Calculated properties

Crystal & Space group & Method & G_Hill [GPa] & Hill-averaged Young's modulus [GPa] & Elastic stiffness c11 [GPa] & Elastic stiffness c12 [GPa] & Elastic stiffness c13 [GPa] & Elastic stiffness c33 [GPa] \\
\hline
HfWCN & P3m1 & SevenNet-0 (machine-learned potential) & 100.5 & 275.0 & 478.4 & 264.4 & 247.7 & 682.6 \\